First-principles data

crystal & symmetry & functional & result \\
\hline
tetragonal Co7Al3 & P4/mmm & r²SCAN & density 7.28 g/cm³; energy above competing phases 30 meV/atom; cohesive energy 4.68 eV/atom; states at Fermi level 0.69 per eV per atom \\
rhombohedral SnSe2 & R-3m & TASK & calculated excess of the least direct gap over the band gap in TASK 0.25 eV \\